Calculated properties

Q: What does hybrid DFT (HSE06) give for a neutral vacant scandium site (Va_{Sc}) in YScHf₂P₄ (P2/m, #10) (pure-element reservoirs, 32-atom supercell) (remark: doubtful: it includes the strain energy of another functional's geometry)?
A: The formation energy is 3.6 eV.

Task: estimate the DFT (r2SCAN) result for a sulfur substitutional on nitrogen (S_{N}) (site 3 of 4) in Hf₆ZrN₇ (C2/m, #12) (substitution level 1/21) (remark: doubtful).
Answer: substitution energy 2.6 eV

Q: What does hybrid DFT (HSE06) give for a nitrogen substitutional on carbon (N_{C}) (next to 4 Hf and 2 Zr) in ordered Hf₀.₄Zr₀.₆C (C2/m, #12) (substitution level 1/15)?
A: The density of states within about 0.4 eV of the Fermi level is 0.105 states/eV per atom.

Task: estimate the DFT (r2SCAN) result for neutral interstitial iridium (Irᵢ) in Ti₂Ir₂Au (P4/mbm, #127) (pure-element reservoirs, 30-atom supercell) (remark: doubtful).
Answer: formation energy 2.7 eV

Q: What does DFT (LDA) give for ScInAlN₃ (010) (C2/c, #15) (t_film = 14.0 Å)?
A: The computed band gap is 0.0 eV.

Q: What does mBEEF give for ZrPdAg (110) (I4mm, #107) (t_film = 12.3 Å) (remark: doubtful: it includes the strain energy of another functional's geometry)?
A: The surface energy is 1.3 J/m2.

Task: estimate the PET-OMat-S (machine-learned potential) result for Mg₂Pt₆B (Fm3̄m, #225).
Answer: bulk modulus 182 GPa

Task: estimate the HSEsol result for the (100) surface of AgCo2NiF8 (Cmmm) (9.9 Å film) (remark: not the ground state).
Answer: net magnetic moment 0.8 μB/atom

Task: estimate the hybrid DFT (HSE06) result for Cu₂SiS₃ (010) (Fdd2, #43) (t_film = 11.0 Å).
Answer: mean distance to the nearest neighbour 2.161 Å, distance between the film's outermost nuclei 9.902 Å and shortest distance between two atoms 2.060 Å

Task: estimate the DFT (r2SCAN) result for a gallium substitutional on cadmium (Ga_{Cd}) in BeCd₃Se₄ (P4̄3m, #215) (substitution level 1/12).
Answer: lattice constant a 5.881 Å, mean distance from the doped site to its 4 nearest neighbours 2.562 Å and change in volume per atom -0.066 %

Task: estimate the DFT (LDA) result for a 2D sheet of ordered W₀.₅Mo₀.₅O₃ (Pm, #6) (N = 2 layers) (remark: doubtful).
Answer: electron affinity 7.2 eV

Q: What does OFR2 give for a neutral Ta-on-W antisite (site 1 of 2) in Ta2W2S5Se3 (P3m1) (36-atom cell)?
A: The density of states within about 0.4 eV of the Fermi level is 0.438 states/eV per atom.

Q: What does HSE06+D3(BJ) give for a neutral copper interstitial (Cuᵢ) in ordered HfS₀.₂Se₁.₈ (P3m1, #156) (periodic cell with 60 atoms)?
A: The computed widest gap near the Fermi level is 0.803 eV and the computed gap between filled and empty levels is 0.000 eV.

Task: estimate the DFT-PBEsol result for the (10-11) surface of Ta3C2 (R-3c) (9.0 Å film).
Answer: work function 3.7 eV

Q: What does DFT-PBEsol give for a cobalt substitutional on nickel (Co_{Ni}) in Y₃NiAl₃ (P1̄, #2) (substitution level 1/4)?
A: The lattice constant a is 3.636 Å, the lattice constant b is 5.960 Å, the lattice constant c is 14.75 Å, the mean distance from the doped site to its 8 nearest neighbours is 2.644 Å and the change in volume per atom is -0.174 %.

Task: estimate the hybrid DFT (HSE06) result for BaRu₂Ge₂ (100) (Fddd, #70) (t_film = 11.0 Å).
Answer: density of states within about 0.2 eV of the Fermi level 0.312 states/eV per atom

Task: estimate the DFT (r2SCAN) result for a neutral vacant indium site (Va_{In}) in a sheet of InTe (periodic cell with 36 atoms).
Answer: height between the outermost atoms 5.734 Å, mean outward shift of the defect site's first shell of neighbours -0.767 Å and largest shift of a host atom 1.354 Å

Task: estimate the DFT (r2SCAN) result for a neutral vacant tantalum site (Va_{Ta}) in TaTi₅C₄Si₂ (P3̄m1, #164) (periodic cell with 48 atoms).
Answer: density of states within about 0.4 eV of the Fermi level 0.296 states/eV per atom

Q: What does DFT (LDA) give for the (11-20) surface of Y2PtTe (R3m) (12.4 Å film)?
A: The density of states within about 0.2 eV of the Fermi level is 0.390 states/eV per atom.

Task: estimate the PBEsol+SOC result for MgTe (F4̄3m, #216).
Answer: computed widest gap near the Fermi level 2.033 eV and computed gap between filled and empty levels 2.033 eV
As measured, MgTe (F-43m) has a band gap of 3.4 eV (zincblende, direct, low temperature).

Task: estimate the DFT (r2SCAN) result for TiIrCoSi (110) (F4̄3m, #216) (t_film = 8.3 Å) (remark: not the ground state).
Answer: work function 4.5 eV

Task: estimate the vdW-DF2 result for a zinc substitutional on cobalt (Zn_{Co}) (next to 6 Co and 6 Ni) in Co₅Ni₃ (I4̄m2, #119) (substitution level 1/20).
Answer: density of states within about 0.4 eV of the Fermi level 1.152 states/eV per atom, spin polarisation near the Fermi level -56.53 %, net spin moment of the cell 36.32 μB and largest spin moment on one atom 1.614 μB

Q: What does SOGGA11-X give for CsTl₂NbTeSe₃ (Cm, #8) (remark: doubtful: it includes the strain energy of another functional's geometry)?
A: The energy of mixing from CsTl2NbTe4 and CsTl2NbSe4 in the I-42m structure is -1.741 meV/atom.

Q: What does BLYP give for a neutral vacant oxygen site (Va_{O}) (site 3 of 3) in ScVP₂O₈ (C2/m, #12) (periodic cell with 36 atoms)?
A: The net spin moment of the cell is 6 μB and the largest spin moment on one atom is 1.890 μB.

Task: estimate the PET-MAD-S 1.6 (machine-learned potential) result for a selenium substitutional on cadmium (Se_{Cd}) in stannite-type Cu₂CdGeTe₄ (substitution level 1/4).
Answer: substitution energy 2.1 eV

Task: estimate the DFT (r2SCAN) result for Pt₂NiAg (110) (P4/mmm, #123) (t_film = 7.7 Å).
Answer: work function 5.0 eV

Task: estimate the SOGGA result for a neutral Sb vacancy (site 5 of 5) in In6GaAs2Sb5 (Cm) (42-atom cell, from the pure elements) (remark: doubtful: it includes the strain energy of another functional's geometry).
Answer: formation energy 2.1 eV

Q: What does AM05 give for CoPd₅HfGe₄ (Amm2, #38) (remark: doubtful: it includes the strain energy of another functional's geometry)?
A: The formation energy is -0.5 eV/atom.

Q: What does BLYP give for Sc₄SbTeSe₂ (P2/m, #10)?
A: The computed band gap is 0.0 eV.

Q: What does optPBE-vdW give for a tantalum substitutional on titanium (Ta_{Ti}) (next to 1 Al, 12 Fe and 3 Ti) in Ti₃Fe₈Al (P3m1, #156) (substitution level 1/9) (remark: doubtful: it includes the strain energy of another functional's geometry)?
A: The substitution energy is 0.3 eV.

Task: estimate the r2SCAN+SOC result for BeGeN₂ (110) (I4̄2d, #122) (t_film = 5.9 Å).
Answer: electron affinity 3.7 eV

Task: estimate the hybrid DFT (HSE06) result for Ca2Rh3PtSn4 (P-4m2).
Answer: density of states within about 0.4 eV of the Fermi level 0.447 states/eV per atom